{"formula": "Fe3Co4In", "sg": "Pmmm, orthorhombic", "xc": "DFT (PBEsol)", "density of states N(E) averaged over approximately EF ± 0.4 eV [states/eV per atom]": 0.629, "spin polarisation of the electronic states near the Fermi level [%]": -38.43, "highest spin moment of any atom [μB]": 2.813}
{"formula": "B2NAs", "sg": "Pm", "case": "neutral As vacancy (site 1 of 3), 24-atom cell", "xc": "DFT (PBEsol)", "density of states N(E) averaged over approximately EF ± 0.4 eV [states/eV per atom]": 0.209}
{"formula": "Hf3S2Se3Te", "sg": "P3m1, trigonal", "case": "Sb at the S position (Sb_S) (site 2 of 2), substitution level 1/8", "xc": "optB88-vdW", "density of states N(E) averaged over approximately EF ± 0.4 eV [states/eV per atom]": 0.218}
{"formula": "ZrNb2CN2", "sg": "C2/m, monoclinic", "case": "Hf at the Zr position (Hf_Zr), substitution level 1/5", "xc": "r2SCAN meta-GGA", "density of states N(E) averaged over approximately EF ± 0.4 eV [states/eV per atom]": 0.351}
{"formula": "WP", "sg": "P-6m2, hexagonal", "case": "neutral P-on-W antisite (P_W), 36 atoms/cell", "xc": "r2SCAN meta-GGA", "density of states N(E) averaged over approximately EF ± 0.4 eV [states/eV per atom]": 0.399}
{"formula": "NbC", "sg": "Immm", "xc": "DFT (PBEsol)", "density of states N(E) averaged over approximately EF ± 0.4 eV [states/eV per atom]": 0.358, "direction-averaged ωp [eV]": 7.566, "(ρλ)_avg over directions [10⁻¹⁶ Ω m²]": 7.115}
{"formula": "WMoSe2Te2", "sg": "Pm, monoclinic", "case": "I at the Se position (I_Se) (site 1 of 4), 25% I substitution", "xc": "DFT-LDA", "remark": "doubtful: the average over energy may be far from the value at the Fermi level itself, and can even change the other way", "density of states N(E) averaged over approximately EF ± 0.4 eV [states/eV per atom]": 0.332}
{"formula": "GeSi2C2Sn", "sg": "P3m1", "xc": "r2SCAN+rVV10", "density of states N(E) averaged over approximately EF ± 0.4 eV [states/eV per atom]": 0.101}